DFT results

second transition state in the aqueous cleavage of the Si-O bond of Si(CH3)2(OH)-OSiH3 (a cluster model of a low-k organosilicate) by acid hydrolysis with H3O⁺, 3 further explicit waters, etchant at 1 mol/L, associative path; at this point: Si-O breaks and H transfer by B3LYP-D4/C-PCM -> internuclear distance of the scissile Si–O bond to the leaving group 2.237 angstrom, imaginary frequency magnitude 68 cm-1
β-Si₃N₄(0001) surface with 6.0 NH₂ and 6.0 NH groups per nm², etch step (*N)SiF3 + PF5(g) → *N(PF4) + SiF4(g) (PF5 breaking the last Si-N back bond; once the site has reacted with 2 HF; the site also has a dative bond), cell area 1.50 nm² by r2SCAN+rVV10 (remark: this method missed its lab check on barriers; a higher saddle may lie on the way; other bonds change too; the reference surface relaxed to a lower form) -> activation energy E_a, referenced to the adsorbed state 1.53 eV, transition-state energy relative to the separated reactants 1.18 eV, E_a,overall (largest rise from any state to a later one, incl. desorption) 1.53 eV
C54 TiSi2(001) under a thin melt-quenched SiC layer, layer of 45 atoms per nm², mean of 2 samples, 157 Å² surface cell, with a the shortest axis and c the longest by r2SCAN (remark: a learned potential made the layer; the bare face reconstructs in this cell) -> avg. Si-C bond length, deposit–substrate 1.90 angstrom, avg. Si-Si bond length (added atom to substrate) 2.53 angstrom, avg. Ti-C bond length, deposit–substrate 2.35 angstrom, avg. Ti-Si bond length, deposit–substrate 2.73 angstrom
Ce-substituted Pca2₁ ZrO₂, 6.25% of cation sites, biaxially strained (-1%) (001) film, single Zr₃₀Ce₂O₆₄ SQS, coherent polarization reversal through the tetragonal structure by r2SCAN+rVV10 (remark: this method missed its lab check; real films switch at far lower fields) -> forward-switching intrinsic E_c, from the steepest gradient of the energy–polarization path 9.1 MV/cm, homogeneous-switching coercive field from the path's steepest slope, backward 8.6 MV/cm
AlCl3I adsorbed on Al/Sc-terminated Al3Sc(111) by rev-vdW-DF2 -> shortest Cl-Sc distance (adsorbate Cl, surface Sc) 2.66 angstrom, shortest I-Sc distance (adsorbate I, surface Sc) 3.14 angstrom, r_max(Al–Cl), adsorbate-internal bonds 2.21 angstrom, Al–I bond length in the adsorbate 2.69 angstrom
cyclo[C(CHC)CHCCHCHCH]_ad + O_ad → cyclo[C(CHC)CCCHCHCH]_ad + OH_ad on the (101̄1) surface of Ru by RPBE//rev-vdW-DF2 (remark: not checked against measurements) -> ΔE of reaction with adsorbates at infinite separation 0.43 eV
the reaction NbF5* + Si* → NbF4* + SiF* on Si-terminated NbSi2(10-12) by harmonic transition-state theory on r2SCAN+rVV10//rev-vdW-DF2 (remark: the same calculation in rev-vdW-DF2 missed its lab check on barriers) -> log10(k_f/s⁻¹) at 200 °C, per site at unit coverages 4.2, log10(k_f/s⁻¹) at 300 °C, per site at unit coverages 5.7, log10(k_f/s⁻¹) at 400 °C, per site at unit coverages 6.8, base-10 logarithm of the per-site reverse rate constant in s⁻¹ at 300 °C and unit coverages -3.6
non-crystalline In₂O₃, O atom (neighbours In at 2.06 Å (which has 6 O), In at 2.07 Å (5 O), In at 2.23 Å (6 O)), pristine, quenched model 4, 1 eV broadening, energies calibrated against the measured ZnO peak by LAK with a full core hole on r2SCAN geometries (remark: such values missed their lab check; a learned potential made the glass) -> O K-edge XANES onset energy at σ = 0.25 Mb 531.05 eV, O K-edge XAS centroid (528–548 eV) 538.10 eV, photon energy of the 1st of 2 absorption maxima at the oxygen K edge 533.7 eV, photon energy of O K-edge absorption peak 2 of 2 537.6 eV
the gas-phase dissociation OsBr3⁻ → OsBr2⁻ + Br by ωB97M-V//ωB97X-D3(BJ) (remark: not checked against measurements) -> dissociation energy D_0 2.79 eV
H-terminated Ge(110) (one H per surface Ge atom), etch step (*Ge)(*GeH)2GeH + HCl(g) → (*Ge)(*GeH)GeHCl + *GeH2 (HCl breaking the Ge-Ge chain bond), in-plane cell area of 1.36 nm² by RPBE//r2SCAN+rVV10 (remark: not checked against measurements) -> adsorption energy E_ads before reaction (negative = exothermic) 0.04 eV, energy of the product state with respect to the non-interacting reactants 0.97 eV
pristine Cu(111), HfCl4 adsorbed on a full inhibitor layer of trichloro(propyl)silane (bound by Si(nPr)Cl3 → SiC3H7Cl2* + Cl*; 2.0 per nm²), less one molecule per cell,, supercell area of 1.48 nm² by r2SCAN+rVV10 (remark: not checked against measurements) -> non-dissociative adsorption energy (negative if bound) -1.51 eV
the reaction Al(CH3CH(CH2)CH3)* → Al* + CH3CH(CH2)CH3* on Al-terminated RuAl(100) by RPBE//rev-vdW-DF2 (remark: this method puts whole depositions too far uphill) -> ΔE of reaction with adsorbates at infinite separation -0.33 eV
orthorhombic disilicon dinitride oxide (Si₂ON₂) (space group Cmc2₁, orthorhombic), interstitial Co atom (Coᵢ) by DD-RSH-CAM (remark: a lower state may be missing; this method missed its lab check on levels) -> zero-phonon transition energy for electron capture by the q = +2 defect 4.30 eV, E_rel (e⁻ capture at q = +2) 0.86 eV, mean phonon energy of the q → q − 1 electron-capture transition with q = +2 85 meV, lower limit of the Huang-Rhys parameter for electron capture at q = +2 10.1, classical barrier for nonradiative electron capture in the +2 charge state 3.46 eV, emission maximum assuming radiative electron capture by a center of charge +2 3.44 eV
cubic tungsten (W) (space group Im3̄m, cubic), magnesium replacing tungsten at the pure edge (1/2)⟨111⟩ dislocation, b = 1/2⟨111⟩, line direction ⟨112⟩, slip plane (110), defect spacing of 7.7 Å along the line by PBEsol -> Mg nearest-neighbour distance at the dislocation core 2.76 angstrom, Löwdin Q(Mg), core site 1.16 e, core-centre distance of the minimum-energy site 1.8 angstrom, ΔV/V (Voronoi) of its most favorable site in the clean core 16.7 %
surface decomposition of SiBrI* to SiBr* + I* on the Si termination of TaSi₂(101̄2) by harmonic transition-state theory on rev-vdW-DF2 (remark: this method missed its lab check on barriers) -> log10 of the rate constant of the forward reaction in s⁻¹ at 200 °C 12.4, log10 of the rate constant of the forward reaction in s⁻¹ at 300 °C 12.4, log10 of the rate constant of the forward reaction in s⁻¹ at 400 °C 12.4
gaseous nBu, name: butyl radical by r2SCAN-D4//ωB97X-D3(BJ) (remark: not checked against measurements) -> first vertical ionization energy 8.42 eV, AIE (cation rearranges) 7.10 eV
CH₃ adsorbed on Ni(111), A = 0.85 nm² by r2SCAN+rVV10//rev-vdW-DF2 (remark: not checked against measurements) -> mean adsorption energy per adsorbate at 9.4 per nm² (negative values mean binding) -1.79 eV, mean adsorption energy per adsorbate at 10.6 per nm² (negative values mean binding) -1.59 eV
CH₂CHCH₂ overlayer on CoSi(100) with both Co and Si exposed, A = 1.17 nm² by rev-vdW-DF2 (remark: lies above a mixture of thinner and denser layers in rev-vdW-DF2) -> Φ at 6.0 adsorbates per nm² 4.32 eV, Δq_Bader per adsorbate (mean, negative for electron gain) at 6.0 nm⁻² -0.55 e
gaseous W(CO)4, name: tetracarbonyltungsten by ωB97X-D3(BJ) -> zero-point energy correction 0.911 eV
α-cristobalite SiO2(101) with 4.9 single silanols per nm², reaction O-SiH2(NEt2)* → O-SiH3* + EtN=CHMe (β-hydride elimination; following O-H* + SiH2(NEt2)2 → O-SiH2(NEt2)* + HNEt2; the grafted Si is bonded to one O of the surface), 1.63 nm² cell by rev-vdW-DF2//r2SCAN+rVV10 (remark: not checked against measurements; a lower path may exist) -> forward reaction barrier, E_a,fwd 2.61 eV, energy barrier of the reverse surface reaction, from adsorbed products 1.36 eV
a-InGaZnO (In:Ga:Zn = 5:1:6), Zn atom (bonded to 4 O; 3.50 Å from the defect) at an O vacancy holding one H (charge -1; as H on metal; the missing O was bonded to 2 In and 2 Zn; nearest metals In at 1.6 Å, In at 1.9 Å, In at 2.5 Å, Zn at 2.5 Å and Zn at 2.8 Å) by LAK on r2SCAN geometries (remark: such values missed their lab check; a learned potential made the glass; it may ionize in a larger cell; metals trap two of the electrons, and in HSE06 such forms are almost never as stable as charge +1; includes a lasting rearrangement of the glass; the sign means little, as η is near 1) -> ⁶⁷Zn quadrupole coupling constant (C_Q) 10.7 MHz
orthorhombic titanium disilicide (TiSi₂) (space group Fddd, orthorhombic), randomly distributed substitutional P on Si sites, 11.9 defects per 100 lattice sites, i.e. 18% of the Si sublattice by PBEsol -> electronic density of states at the Fermi energy, N(E_F) 0.24 states/(eV atom)
amorphous InGaZnO4, O atom (neighbours In at 2.07 Å (which has 5 O), In at 2.11 Å (5 O), In at 2.18 Å (6 O)), defect-free, quenched sample 2, 1 eV broadening, energy scale calibrated to ZnO's measured peak by LAK with a full core hole on r2SCAN geometries (remark: not checked against measurements; a learned potential made the glass) -> O K-edge XANES peak height (absolute cross section, peak 1 of 4) 1.18 Mb, O K-edge XAS peak cross-section (peak 2 of 4) 0.57 Mb, absolute height of the 3rd of 4 oxygen K-edge absorption peaks 0.61 Mb, O K-edge absorption cross section at the 4th of 4 peaks 0.52 Mb
monoclinic hafnia, interstitial Ru atom (Ruᵢ), charge -1, spin 1/2, about C1 symmetry, nucleus: O with 3 Hf at 2.03 to 2.12 Å, 2.85 Å from the atom with the most spin by r2SCAN on HSE06 geometries (remark: this charge is never the stable one; in a test radical the isotropic part was over 25% off the all-electron value) -> Fermi contact hyperfine coupling a_iso of ¹⁷O -19.7 MHz, axial component of the ¹⁷O hyperfine tensor, (A∥ − A_iso)/2 -6.48 MHz
Ar–K pair (neutral atoms, isolated), lowest electronic state found, relative to the separated-atom limit by scalar-relativistic PBE0 (remark: not checked against measurements) -> pair potential V(r) at r = 2.8 Å 0.258 eV, pair potential V(r) at r = 3 Å 0.148 eV, pair potential V(r) at r = 3.25 Å 0.082 eV, pair potential V(r) at r = 3.5 Å 0.049 eV
aqueous-phase reaction H₂O + Si(NH₂)₃(N(CH₃)(SiH₃)) → SiH₃(NHCH₃) + Si(OH)(NH₂)₃, in pure water, 1 M undissociated molecules, continuum solvation only by DLPNO-CCSD(T)/CBS//B3LYP-D4 plus ωB97M-V/SMD solvation (remark: checked against only a few measurements) -> Gibbs free energy of reaction at 25 °C -47.5 kJ mol⁻¹
the gas-phase dissociative ionization e⁻ + P(O)H → PH⁺ + O + 2 e⁻ by ωB97M-V//ωB97X-D3(BJ) (remark: not checked against measurements) -> 0 K thermochemical threshold energy 15.90 eV
3-layer stack of H-MoTe2 in AbA BcB CaC stacking, stacking listed bottom to top, anions in uppercase, under an out-of-plane electric field D/ε0, positive pointing up, fixed atomic positions by HSE06 on r2SCAN+rVV10 geometries (remark: not checked against measurements) -> electronic polarizability per area α_⊥/ε_0 (from the slope of the potential step versus applied field) 18.74 angstrom
cubic Y-Pt-Al compound Y₆Pt₁₃Al₄ (space group Im3̄m, cubic), r²SCAN geometry by LAK -> ballistic conductance per unit area across the (001) plane 0.258 ×10¹⁵ S/m², ballistic conductance per unit area across the (110) plane 0.258 ×10¹⁵ S/m², ballistic conductance per unit area across the (111) plane 0.260 ×10¹⁵ S/m²
the aqueous equilibrium [Ta(C3H2O4)(OH)3(H2O)] + C3H4O4 ⇌ [Ta(C3H2O4)(C3H3O4)(OH)2(H2O)] + H2O, ligand, in any protonation state: malonate by ωB97M-V/SMD//B3LYP-D4 with 12 explicit outer waters (remark: not checked against measurements, and ωB97M-V/SMD's mean absolute error on binding constants is 1.8 log units) -> log10(K_eq) at T = 25 °C -1.0, standard reaction Gibbs energy at 25 °C 5.6 kJ mol⁻¹
a-InGaZnO (In:Ga:Zn = 2:1:2), O atom (bonded to 2 In and 2 Zn at 1.94 to 2.21 Å), defect-free, melt-quenched sample 4 by LAK on r2SCAN geometries (remark: such values missed their lab check; a learned potential made the glass; the sign means little, as η is near 1) -> ¹⁷O quadrupole coupling C_Q (eQV_zz/h) 2.13 MHz
layered hexagonal AlN co-doped with 16.7 cat% Ca and 8.33 cat% Ta, held flat, zero external stress, random alloy modelled by one Al₃₆Ca₈Ta₄N₄₈ SQS by LDA (remark: not checked against measurements) -> total energy relative to the wurtzite structure 152.4 meV per formula unit